DFT results

According to HSE06, C on N's site next to P on Si's site in beta-Si3N4 [P63/m] (charge +1, spin 1/2, on the N site with 3 Si at a mean 1.73 Å, about Cs symmetry, nucleus: Si with 3 N at 1.72 to 1.73 Å and 1 C at 1.84 Å, 1.84 Å from the atom with the most spin, mean of 2 alike) (remark: the isotropic part lacks core polarization) has a weakest principal silicon-29 hyperfine coupling of 31.6 MHz, a ²⁹Si hyperfine parameter A$_2$ (principal values ordered by magnitude) of 33.4 MHz and a largest-magnitude principal component of A(²⁹Si) of 35.3 MHz.